Computed values

| compound | space group | case | functional | volume [Å³ per atom] |
|---|---|---|---|---|
| FeNi3AgAl3 | P4mm | - | PBE | 12.6 |
| Ca$_{2}$Ni$_{6}$P$_{5}$ (calcium nickel phosphide) | I4/mmm, No. 139 | uniaxial [001] strain of -3% | MACE-MPA-0 (machine-learned potential) | 13.6 |